[r2SCAN+rVV10] TiO2 (amorphous), reaction Ti-O + H2O → Ti-OH + H-O of one molecule with one Ti-O bond, at one 1.77 Å bond picked as typical, with the attacked Ti bonded to 6 O, and the leaving O to 2 Ti at an angle of 155° to the bond, before the molecule comes (remark: a learned potential made the glass): q_Bader(attacked Ti) = 2.29 e, q_Bader(leaving O) = -1.10 e